Within r2SCAN, ScTi2 (space group Cmcm) is found to have a Sc 3d partial density of states at the Fermi level per eV per Sc atom of 0.23 and a Ti 3d partial density of states at the Fermi level per eV per Ti atom of 0.48.
LaFeGa2 (space group Cmcm, no. 63) was studied in r2SCAN, where its La 5d partial density of states at the Fermi level per eV per La atom equals 0.59, its La 4f partial density of states at the Fermi level per eV per La atom equals 0.061, its Fe 3d partial density of states at the Fermi level per eV per Fe atom equals 0.74, its Ga 4s partial density of states at the Fermi level per eV per Ga atom equals 0.015 and its Ga 4p partial density of states at the Fermi level per eV per Ga atom equals 0.25.
Within r2SCAN, LaRuGe (space group I4/mmm, no. 139) is found to have a La 5d partial density of states at the Fermi level per eV per La atom of 0.25, a La 4f partial density of states at the Fermi level per eV per La atom of 0.025, a Ru 4d partial density of states at the Fermi level per eV per Ru atom of 0.19, a Ge 4s partial density of states at the Fermi level per eV per Ge atom of 0.021 and a Ge 4p partial density of states at the Fermi level per eV per Ge atom of 0.27.
Within r2SCAN+rVV10, K8SrTe6 (space group I-42m, no. 121) is found to have a Sr 4d partial density of states at the Fermi level per eV per Sr atom of 0.064, a Te 5s partial density of states at the Fermi level per eV per Te atom of 0.002 and a Te 5p partial density of states at the Fermi level per eV per Te atom of 0.61.
Within r2SCAN, La5Pd6 (space group Cmmm, no. 65) is found to have a La 5d partial density of states at the Fermi level per eV per La atom of 0.92, a La 4f partial density of states at the Fermi level per eV per La atom of 0.082 and a Pd 4d partial density of states at the Fermi level per eV per Pd atom of 0.12.
SrCa2ScSe4 (space group P2/m, no. 10) was studied in r2SCAN+rVV10, where its Sr 4d partial density of states at the Fermi level per eV per Sr atom equals 0.25, its Ca 3d partial density of states at the Fermi level per eV per Ca atom equals 0.23, its Sc 3d partial density of states at the Fermi level per eV per Sc atom equals 1.74 and its Se 4p partial density of states at the Fermi level per eV per Se atom equals 0.038.
Within r2SCAN, La2CuZnAl6 (space group P4mm, no. 99) is found to have a La 5d partial density of states at the Fermi level per eV per La atom of 0.31, a La 4f partial density of states at the Fermi level per eV per La atom of 0.062, a Cu 3d partial density of states at the Fermi level per eV per Cu atom of 0.040, a Zn 3d partial density of states at the Fermi level per eV per Zn atom of 0.008 and an Al 3p partial density of states at the Fermi level per eV per Al atom of 0.14.
Pd5Cu7 (space group C2/m, no. 12) was studied in r2SCAN, where its Pd 4d partial density of states at the Fermi level per eV per Pd atom equals 0.35 and its Cu 3d partial density of states at the Fermi level per eV per Cu atom equals 0.12.
Within r2SCAN, Sc4Rh5Zn (space group P4/mmm, no. 123) is found to have a Sc 3d partial density of states at the Fermi level per eV per Sc atom of 0.22, a Rh 4d partial density of states at the Fermi level per eV per Rh atom of 0.15 and a Zn 3d partial density of states at the Fermi level per eV per Zn atom of 0.007.
Within r2SCAN, Ca2MgPt2 (space group Immm, no. 71) is found to have a Ca 3d partial density of states at the Fermi level per eV per Ca atom of 0.34 and a Pt 5d partial density of states at the Fermi level per eV per Pt atom of 0.14.
Within r2SCAN, MgZrHg2 (space group P4/mmm, no. 123) is found to have a Zr 4d partial density of states at the Fermi level per eV per Zr atom of 1.36 and a Hg 5d partial density of states at the Fermi level per eV per Hg atom of 0.025.
Ca2LaSbN (space group P4/mmm, no. 123) was studied in r2SCAN, where its Ca 3d partial density of states at the Fermi level per eV per Ca atom equals 0.43, its La 5d partial density of states at the Fermi level per eV per La atom equals 0.97, its La 4f partial density of states at the Fermi level per eV per La atom equals 0.081, its Sb 5s partial density of states at the Fermi level per eV per Sb atom equals 0.012, its Sb 5p partial density of states at the Fermi level per eV per Sb atom equals 0.055 and its N 2p partial density of states at the Fermi level per eV per N atom equals 0.024.
Hf3Pt2AuZn3 (space group P-62m, no. 189) was studied in r2SCAN, where its Hf 5d partial density of states at the Fermi level per eV per Hf atom equals 0.95, its Pt 5d partial density of states at the Fermi level per eV per Pt atom equals 0.18, its Au 5d partial density of states at the Fermi level per eV per Au atom equals 0.080 and its Zn 3d partial density of states at the Fermi level per eV per Zn atom equals 0.010.
Within r2SCAN, TiW (space group P21/m, no. 11) is found to have a Ti 3d partial density of states at the Fermi level per eV per Ti atom of 1.03 and a W 5d partial density of states at the Fermi level per eV per W atom of 0.55.
KUAu2Sb2 (space group P-3m1, no. 164) was studied in r2SCAN+rVV10, where its U 6d partial density of states at the Fermi level per eV per U atom equals 0.32, its U 5f partial density of states at the Fermi level per eV per U atom equals 0.38, its Au 5d partial density of states at the Fermi level per eV per Au atom equals 0.038, its Sb 5s partial density of states at the Fermi level per eV per Sb atom equals 0.006 and its Sb 5p partial density of states at the Fermi level per eV per Sb atom equals 0.14.
YNbSn (space group P4/nmm, no. 129) was studied in r2SCAN, where its Y 4d partial density of states at the Fermi level per eV per Y atom equals 0.44, its Nb 4d partial density of states at the Fermi level per eV per Nb atom equals 0.59, its Sn 5s partial density of states at the Fermi level per eV per Sn atom equals 0.005 and its Sn 5p partial density of states at the Fermi level per eV per Sn atom equals 0.12.
La2Au4InGe3 (space group P-4m2) was studied in r2SCAN, where its La 5d partial density of states at the Fermi level per eV per La atom equals 0.58, its La 4f partial density of states at the Fermi level per eV per La atom equals 0.11, its Au 5d partial density of states at the Fermi level per eV per Au atom equals 0.10, its In 5s partial density of states at the Fermi level per eV per In atom equals 0.078, its In 5p partial density of states at the Fermi level per eV per In atom equals 0.31 and its Ge 4s partial density of states at the Fermi level per eV per Ge atom equals 0.038.
ScZrAl (space group P4/nmm, no. 129) was studied in r2SCAN, where its Sc 3d partial density of states at the Fermi level per eV per Sc atom equals 0.81, its Zr 4d partial density of states at the Fermi level per eV per Zr atom equals 0.74 and its Al 3p partial density of states at the Fermi level per eV per Al atom equals 0.22.
Within r2SCAN, Ag2AuSn2 (space group P-1, no. 2) is found to have an Ag 4d partial density of states at the Fermi level per eV per Ag atom of 0.054, an Au 5d partial density of states at the Fermi level per eV per Au atom of 0.068, a Sn 5s partial density of states at the Fermi level per eV per Sn atom of 0.069 and a Sn 5p partial density of states at the Fermi level per eV per Sn atom of 0.47.
Within r2SCAN, ZrTa2NbB4 (space group Pmm2, no. 25) is found to have a Zr 4d partial density of states at the Fermi level per eV per Zr atom of 0.33, a Ta 5d partial density of states at the Fermi level per eV per Ta atom of 0.37, a Nb 4d partial density of states at the Fermi level per eV per Nb atom of 0.46 and a B 2p partial density of states at the Fermi level per eV per B atom of 0.047.
Within r2SCAN, CaMgNi2In4 (space group Amm2, no. 38) is found to have a Ca 3d partial density of states at the Fermi level per eV per Ca atom of 0.28, a Ni 3d partial density of states at the Fermi level per eV per Ni atom of 0.45, an In 5s partial density of states at the Fermi level per eV per In atom of 0.045 and an In 5p partial density of states at the Fermi level per eV per In atom of 0.37.
Within r2SCAN, GdAu2Si2 (space group I4/mmm, no. 139) is found to have a Gd 5d partial density of states at the Fermi level per eV per Gd atom of 0.35, a Gd 4f partial density of states at the Fermi level per eV per Gd atom of 0.066, an Au 5d partial density of states at the Fermi level per eV per Au atom of 0.072 and a Si 3p partial density of states at the Fermi level per eV per Si atom of 0.21.
V4Ge2C (space group Pbam) was studied in r2SCAN, where its V 3d partial density of states at the Fermi level per eV per V atom equals 0.93, its Ge 4s partial density of states at the Fermi level per eV per Ge atom equals 0.006, its Ge 4p partial density of states at the Fermi level per eV per Ge atom equals 0.097 and its C 2p partial density of states at the Fermi level per eV per C atom equals 0.029.
CaAg3Au (space group I4mm, no. 107) was studied in r2SCAN, where its Ca 3d partial density of states at the Fermi level per eV per Ca atom equals 0.39, its Ag 4d partial density of states at the Fermi level per eV per Ag atom equals 0.047 and its Au 5d partial density of states at the Fermi level per eV per Au atom equals 0.054.